Calculated properties

r²SCAN+U predicts that AlV₃O₆F₂ (space group Pmmn) (remark: the magnetic order is undecided) has a highest magnetic moment on any atom of 1.44 Bohr magnetons, a μ_0M_s of 0.39 T and an E(lowest non-FM order) − E(FM) of 0.0 meV per magnetic atom.